Computed values

gaseous SiCl3(OSiMe3), name: trichloro(trimethylsiloxy)silane by binary-encounter-Bethe (BEB) theory on Hartree-Fock orbitals with an ωB97M-V threshold (remark: this method missed its lab check) => maximum total electron-impact ionization cross section 23.7 Å²
gaseous SiH2(AsH3), name: (arsine)dihydridosilicon by binary-encounter-Bethe (BEB) theory on G0W0 levels//ωB97X-D3(BJ) (remark: this method missed its lab check) => maximum total electron-impact ionization cross section 10.8 Å²
gaseous AsF2, name: arsenic difluoride by binary-encounter-Bethe (BEB) theory on Hartree-Fock orbitals with an ωB97M-V threshold (remark: this method missed its lab check) => maximum total electron-impact ionization cross section 4.95 Å²
gaseous GaI, name: gallium monoiodide by binary-encounter-Bethe (BEB) theory on Hartree-Fock orbitals with an ωB97M-V threshold (remark: this method missed its lab check) => maximum total electron-impact ionization cross section 9.06 Å²
gaseous Sc(tBu)Cl2, name: (tert-butyl)dichloroscandium by binary-encounter-Bethe (BEB) theory on G0W0 levels//ωB97X-D3(BJ) (remark: not checked against measurements) => maximum total electron-impact ionization cross section 22.4 Å², electron energy E_max at peak ionization cross section 70 eV
gaseous SiF2(OMe), name: difluoro(methoxo)silicon by binary-encounter-Bethe (BEB) theory on Hartree-Fock orbitals with an ωB97M-V threshold (remark: this method missed its lab check) => maximum total electron-impact ionization cross section 8.10 Å²
gaseous Al(NH3), name: amminealuminium by binary-encounter-Bethe (BEB) theory on Hartree-Fock orbitals with an ωB97M-V threshold (remark: this method missed its lab check; a structure keeps a stray imaginary mode) => maximum total electron-impact ionization cross section 9.46 Å²
gaseous Rh(NO), name: nitrosylrhodium by binary-encounter-Bethe (BEB) theory on G0W0 levels//ωB97X-D3(BJ) (remark: not checked against measurements) => maximum total electron-impact ionization cross section 11.2 Å², electron energy E_max at peak ionization cross section 78 eV
gaseous MoCl3(NCMe)2, name: bis(acetonitrile)trichloromolybdenum by binary-encounter-Bethe (BEB) theory on G0W0 levels//ωB97X-D3(BJ) (remark: not checked against measurements) => maximum total electron-impact ionization cross section 31.8 Å², electron energy E_max at peak ionization cross section 68 eV
gaseous W(NtBu)(NMe2)2, name: (tert-butylimido)bis(dimethylamido)tungsten by binary-encounter-Bethe (BEB) theory on G0W0 levels//ωB97X-D3(BJ) (remark: not checked against measurements) => maximum total electron-impact ionization cross section 39.1 Å², electron energy E_max at peak ionization cross section 70 eV
gaseous BaBr, name: barium monobromide by binary-encounter-Bethe (BEB) theory on Hartree-Fock orbitals with an ωB97M-V threshold (remark: this method missed its lab check; too low, as an outer core shell is left out) => maximum total electron-impact ionization cross section 11.3 Å²
gaseous IrO2Cl2, name: dichlorodioxoiridium by binary-encounter-Bethe (BEB) theory on G0W0 levels//ωB97X-D3(BJ) (remark: not checked against measurements) => maximum total electron-impact ionization cross section 14.4 Å², electron energy E_max at peak ionization cross section 82 eV
gaseous Al(NEtMe)3, name: tris(ethylmethylamido)aluminium by binary-encounter-Bethe (BEB) theory on G0W0 levels//ωB97X-D3(BJ) (remark: this method missed its lab check) => maximum total electron-impact ionization cross section 38.1 Å²
gaseous SbH2Et, name: ethyldihydridoantimony by binary-encounter-Bethe (BEB) theory on G0W0 levels//ωB97X-D3(BJ) (remark: this method missed its lab check) => maximum total electron-impact ionization cross section 11.9 Å²
gaseous ScCl3(thf), name: trichloro(tetrahydrofuran)scandium by binary-encounter-Bethe (BEB) theory on G0W0 levels//ωB97X-D3(BJ) (remark: not checked against measurements) => maximum total electron-impact ionization cross section 25.7 Å², electron energy E_max at peak ionization cross section 73 eV
gaseous 1,3-C4F6, name: hexafluoro-1,3-butadiene by binary-encounter-Bethe (BEB) theory on G0W0 levels//ωB97X-D3(BJ) (remark: this method missed its lab check) => maximum total electron-impact ionization cross section 13.2 Å²
gaseous BH3(OH2), name: aquatrihydridoboron by binary-encounter-Bethe (BEB) theory on G0W0 levels//ωB97X-D3(BJ) (remark: this method missed its lab check) => maximum total electron-impact ionization cross section 5.89 Å²
gaseous WO2(OMe), name: methoxodioxotungsten by binary-encounter-Bethe (BEB) theory on G0W0 levels//ωB97X-D3(BJ) (remark: not checked against measurements) => maximum total electron-impact ionization cross section 12.4 Å², electron energy E_max at peak ionization cross section 86 eV
gaseous Y(EtCp)2, name: bis(ethylcyclopentadienyl)yttrium by binary-encounter-Bethe (BEB) theory on G0W0 levels//ωB97X-D3(BJ) (remark: not checked against measurements) => maximum total electron-impact ionization cross section 42.2 Å², electron energy E_max at peak ionization cross section 68 eV
gaseous Si(vinyl)F, name: fluoro(vinyl)silicon by binary-encounter-Bethe (BEB) theory on G0W0 levels//ωB97X-D3(BJ) (remark: this method missed its lab check) => maximum total electron-impact ionization cross section 9.35 Å²
gaseous TiBr4, name: titanium tetrabromide by binary-encounter-Bethe (BEB) theory on G0W0 levels//ωB97X-D3(BJ) (remark: not checked against measurements) => maximum total electron-impact ionization cross section 20.1 Å², electron energy E_max at peak ionization cross section 63 eV
gaseous Ga(SiMe3)Cl2, name: dichloro(trimethylsilyl)gallium by binary-encounter-Bethe (BEB) theory on Hartree-Fock orbitals with an ωB97M-V threshold (remark: this method missed its lab check) => maximum total electron-impact ionization cross section 20.4 Å²
gaseous CHF2CHF, name: 1,2,2-trifluoroethyl radical by binary-encounter-Bethe (BEB) theory on G0W0 levels//ωB97X-D3(BJ) (remark: this method missed its lab check) => maximum total electron-impact ionization cross section 7.58 Å²
gaseous Cu(NH2)2, name: diamidocopper by binary-encounter-Bethe (BEB) theory on G0W0 levels//ωB97X-D3(BJ) (remark: not checked against measurements) => maximum total electron-impact ionization cross section 9.66 Å², electron energy E_max at peak ionization cross section 90 eV
gaseous TaCl4(OAc), name: (acetato)tetrachlorotantalum by binary-encounter-Bethe (BEB) theory on G0W0 levels//ωB97X-D3(BJ) (remark: not checked against measurements) => maximum total electron-impact ionization cross section 25.1 Å², electron energy E_max at peak ionization cross section 76 eV
gaseous GaBr, name: gallium monobromide by binary-encounter-Bethe (BEB) theory on Hartree-Fock orbitals with an ωB97M-V threshold (remark: this method missed its lab check) => maximum total electron-impact ionization cross section 7.54 Å²
gaseous MoCp(CO)2, name: dicarbonyl(cyclopentadienyl)molybdenum by binary-encounter-Bethe (BEB) theory on G0W0 levels//ωB97X-D3(BJ) (remark: not checked against measurements) => maximum total electron-impact ionization cross section 24.8 Å², electron energy E_max at peak ionization cross section 75 eV
gaseous Se(NEtMe)(OH), name: (ethylmethylamido)(hydroxo)selenium by binary-encounter-Bethe (BEB) theory on Hartree-Fock orbitals with an ωB97M-V threshold (remark: this method missed its lab check) => maximum total electron-impact ionization cross section 15.6 Å²
gaseous IrCp(NMe3), name: (cyclopentadienyl)(trimethylamine)iridium by binary-encounter-Bethe (BEB) theory on G0W0 levels//ωB97X-D3(BJ) (remark: not checked against measurements) => maximum total electron-impact ionization cross section 35.5 Å², electron energy E_max at peak ionization cross section 67 eV
gaseous B(OMe)3, name: trimethoxyborane by binary-encounter-Bethe (BEB) theory on G0W0 levels//ωB97X-D3(BJ) (remark: this method missed its lab check) => maximum total electron-impact ionization cross section 15.8 Å²
gaseous P(CF3)3, name: tris(trifluoromethyl)phosphine by binary-encounter-Bethe (BEB) theory on G0W0 levels//ωB97X-D3(BJ) (remark: this method missed its lab check) => maximum total electron-impact ionization cross section 17.3 Å²
gaseous P(NH2)3, name: triaminophosphine by binary-encounter-Bethe (BEB) theory on G0W0 levels//ωB97X-D3(BJ) (remark: this method missed its lab check) => maximum total electron-impact ionization cross section 12.3 Å²